Within GGA-PBEsol, rutile TiO₂ with 3 substitutional Sc_Ti and 1 interstitial Sc in 16 formula units (configuration: lowest energy found, geometry: stress-free, space group: P1, axes: ideal rutile with a ≤ b, single domain, 0 K, fixed strain) (remark: the same calculation in r2SCAN+rVV10 missed its lab check; the rutile cell can't hold a distortion that may lower it; undoped rutile TiO2 comes out much too soft) is found to have a mean static relative permittivity of 53.6, a static relative permittivity along the a axis of 50.3, a total (electronic + ionic) dielectric constant along b of 49.7 and a static dielectric constant along c of 60.8. Within r2SCAN+rVV10//rev-vdW-DF2, SiI₃N(C(CH₃)(NCH(CH₃)₂))(CH(CH₃)₂)(ad) on the (100) face of CoSi ending in a mixed Co–Si layer (remark: the same calculation in rev-vdW-DF2 missed its lab check on binding energies; an adsorbate has partly split; a lower, chelated state may have been missed; the slab's lower magnetic state isn't used) is found to have a free energy of adsorption with harmonic vibrational contributions at 200 °C and 10 Pa of -1.27 eV, a free energy of adsorption with harmonic vibrational contributions at 300 °C and 10 Pa of -0.96 eV and a free energy of adsorption with harmonic vibrational contributions at 400 °C and 10 Pa of -0.66 eV. Bis(ethylcyclopentadienyl)ruthenium adsorbed on a full inhibitor layer of bis(dimethylamino)dimethylsilane (bound by SiMe2(NMe2)2 + H* → SiC4H12N* + C2H7N; 1.7 per nm²) on amorphous HfO2 with 6.7 OH per nm² (1.19 nm² cell) was studied in transition-state theory on ωB97M-V//r2SCAN+rVV10 (remark: not checked against measurements; one patch of a glass that a learned potential made; with estimated vibrations), where its activation energy of non-dissociative desorption at 250 °C (Arrhenius) equals 0.82 eV, its common logarithm of k_des in s⁻¹ for the molecularly adsorbed species leaving intact at 150 °C equals 8.5, its common logarithm of k_des in s⁻¹ for the molecularly adsorbed species leaving intact at 250 °C equals 10.4 and its common logarithm of k_des in s⁻¹ for the molecularly adsorbed species leaving intact at 350 °C equals 11.6. the cleavage of adsorbed SiN(C(CH₃)(NCH₃))(CH₃) into surface-bound N,N'-dimethylacetamidinate and Si* on the (111) face of copper (Me-amd: N,N'-dimethylacetamidinate) was studied in harmonic transition-state theory on optB88-vdW//rev-vdW-DF2 (remark: the same calculation in rev-vdW-DF2 missed its lab check on barriers), where its log10 kf(200 °C) in s⁻¹ equals 6.6, its log10 kf(300 °C) in s⁻¹ equals 7.6, its log10 kf(400 °C) in s⁻¹ equals 8.3 and its log10 of the reverse rate constant in s⁻¹ at 300 °C, per site at unit coverages equals 11.4. the reaction Ru(EtCp)(dmpd)* → Ru(CH3C(CH)CHC(CH2)CH3)(EtCp)* + H* on Ru(0001) (dmpd: 2,4-dimethylpentadienyl) was studied in harmonic transition-state theory on r2SCAN+rVV10//rev-vdW-DF2 (remark: the same calculation in rev-vdW-DF2 missed its lab check on barriers; an adsorbed state has a lower form, perhaps behind a barrier), where its log10 kf(200 °C) in s⁻¹ equals 11.1, its log10 kf(300 °C) in s⁻¹ equals 11.4 and its log10 kf(400 °C) in s⁻¹ equals 11.6. The reaction CH3S* + H2 → MeSH + H* at a full inhibitor layer of methanethiol (bound by MeSH + OH* → CH3S* + H2O; 4.5 per nm²) on non-crystalline Al₂O₃ with 7.2 surface OH groups per square nanometer (1.11 nm² surface unit cell, gas-phase pressure of 10 Pa) was studied in transition-state theory on r2SCAN+rVV10 (remark: this method missed its lab check on layers' densities and losses; one patch of a glass that a learned potential made; the slab has a lower form), where its log10 k in s⁻¹ for the product desorption step at 250 °C equals 10.7 and its log10 of the reaction probability per impingement at T = 250 °C equals -17.0. Within r2SCAN ΔSCF on r2SCAN+rVV10 geometries, a P atom (bonded to O and 3 Cl) of gaseous phosphoryl chloride (POCl3) (isolated molecule) is found to have a P 2p3/2 CEBE (vs. vacuum, calibrated to one measured line) of 141.01 eV, a P 2p3/2 XPS peak shift in binding energy, referenced to P with 3 bonded H neighbours in PH₃ vapour of 3.97 eV, a ΔBE_initial(P 2p3/2) vs. P bonded to 3 H in PH₃(g) of 4.55 eV and a final-state relaxation contribution to the P 2p3/2 chemical shift from phosphorus bonded to 3 hydrogen atoms in the free PH₃ molecule of -0.58 eV. vacancy-compensated Fe-doped Hf₀.₅Zr₀.₅O₂ (monoclinic, P21/c) with 6.25% Fe on cation sites and 1.56% vacancies on O sites (zero external stress, random alloy modelled by one Hf₁₅Zr₁₅Fe₂O₆₃ SQS) was studied in r2SCAN+rVV10, where its Bader charge of Fe (average) equals 1.86 e, its Bader charge of Hf (average) equals 2.72 e, its Bader charge of Zr (average) equals 2.68 e and its Bader charge of O (average) equals -1.34 e. Within r²SCAN, InGaZnO4 (R3m) with Ce on 11.1% of the Ga sites (1.4×10²¹ cm⁻³) (crystal with Ga and Zn in separate layers, periodic array of neutral dopants, at the undoped r2SCAN lattice, no spin-orbit coupling) (remark: not checked against measurements; dopant states pin the Fermi level, so the carrier count is an estimate) is found to have a mag. moment/dopant of 0.86 Bohr magnetons, an on-site magnetic moment of cerium of 0.59 Bohr magnetons and a spin moment on the atoms adjacent to Ce of -0.04 Bohr magnetons. Within PBE0-D3(BJ)//ωB97X-D3(BJ), gaseous AlH(OMe) (name: hydrido(methoxo)aluminium) (remark: not checked against measurements) is found to have a vertical ionization potential of 7.80 eV, an ionization energy (adiabatic) of 6.96 eV, a vertical electron affinity EA_v of 0.68 eV, an adiabatic electron affinity of 1.06 eV and an anion vertical electron detachment energy (VEDE) of 1.37 eV. The hydrogen–hydrogen complex (Hᵢ–Hᵢ) in α-quartz SiO₂ (P3₂21, no. 154) (charge -1, spin 1/2, about C2 symmetry, nucleus: O with 2 Si at 1.60 to 1.63 Å, 2.78 Å from the atom with the most spin, mean of 2 alike) was studied in r2SCAN on HSE06 geometries (remark: this charge is never the stable one), where its nuclear quadrupole coupling constant of ¹⁷O equals -5.24 MHz and its spin density integrated over the atom's Voronoi cell equals 0.009 electrons. Within DD-PBE0 on r2SCAN geometries, a single Cu interstitial in densified amorphous SiO₂ (defect charge 0, ensemble average over cells) (remark: not checked against measurements; the glass is a bond-switching model) is found to have an Em for migration 10 Å away from the lowest-energy site of 1.05 eV.